| Compound | Symmetry | Theory | cV(298 K) [kJ/(kg K)] |
|---|---|---|---|
| Ba3CrSn2O9 | C2/m | r²SCAN+U | 0.364 |
| cadmium indium selenide (CdIn2Se4) | I-42m | r²SCAN+rVV10 | 0.254 |
| α-manganese oxyhydroxide | - | r²SCAN+U | 0.676 |
| molybdenum trioxide (MoO3) | Pc | r²SCAN | 0.499 |
| C7H5Br2O2Re | P21/m | r²SCAN+rVV10 | 0.452 |
| cobalt(II) tetrachloroaluminate (CoAl2Cl8) | C2/c | r²SCAN+U+rVV10 | 0.617 |
| Rb2HfBrCl5 | I4mm | r²SCAN+rVV10 | 0.353 |
| YGeF7 | P21/c | r²SCAN | 0.617 |
| BaSr2Te3 | P-3m1 | r²SCAN+rVV10 | 0.211 |
| CuCd2GaTe4 | I-42m | r²SCAN+rVV10 | 0.223 |
| Ba2ZnSi2S7 | C2/c | r²SCAN+rVV10 | 0.421 |
| RhBr3 | C2/m | r²SCAN+rVV10 | 0.276 |
| CdGeN2 | I-42d | r²SCAN | 0.344 |
| α-gallium nitride | - | r²SCAN | 0.417 |
| wurtzite magnesium selenide | P63mc | r²SCAN+rVV10 | 0.443 |
| Na5TlF8 | I-4 | r²SCAN | 0.665 |
| AgZnGaF6 | P-31c | r²SCAN | 0.538 |
| SrCu2GeSe4 | Ama2 | r²SCAN | 0.316 |
| ferrous pyrophosphate (Fe2P2O7) | P21/c | r²SCAN+U | 0.636 |
| SrZnPdF6 | P312 | r²SCAN | 0.532 |
| YBiFe2O6 | R3 | r²SCAN+U | 0.400 |
| MgHg3Te4 | P-43m | r²SCAN+rVV10 | 0.171 |
| sodium aluminum molybdate (NaAlMo2O8) | C2/c | r²SCAN | 0.588 |
| chalcopyrite silver aluminum telluride | - | r²SCAN+rVV10 | 0.242 |